Computed values

## lone iridium adatom on otherwise adsorbate-free β-Si3N4(0001)
DFT-PBEsol results
remark: the same calculation in r2SCAN+rVV10 missed its lab check on barriers; the surface is metastable, as it has a lower form
hopping diffusion barrier in the easiest direction: 2.929 eV

## Cu/1H-WS2 free-standing monolayer with a four-S vacancy cluster made of two adjacent empty columns (one Cu atom)
r2SCAN+rVV10 results
remark: this method missed its lab check; a lower state that displaces an atom of the sheet isn't counted
binding energy (at its deepest site, against the free atom, positive if bound): 3.41 eV
energy relative to bulk Cu (at its deepest site): 0.73 eV
energy relative to an adatom on the pristine sheet (at its deepest site): -1.96 eV